First-principles data

DFT (r2SCAN) predicts that orthorhombic IrY3O (space group Cmcm, no. 63) has an elastic stiffness constant C11 of 153 GPa, an elastic stiffness constant C12 of 66.0 GPa, an elastic stiffness constant C13 of 81.5 GPa, an elastic stiffness constant C22 of 161 GPa, an elastic stiffness constant C23 of 77.6 GPa and an elastic stiffness constant C33 of 166 GPa.
r2SCAN+rVV10 predicts that rhombohedral SnCrSe3 (space group R-3, no. 148) has an elastic stiffness constant C11 of 117 GPa, an elastic stiffness constant C12 of 35.5 GPa, an elastic stiffness constant C13 of 17.8 GPa, an elastic stiffness constant C33 of 36.4 GPa, an elastic stiffness constant C44 of 7.5 GPa and an elastic stiffness constant C14 of -0.1 GPa.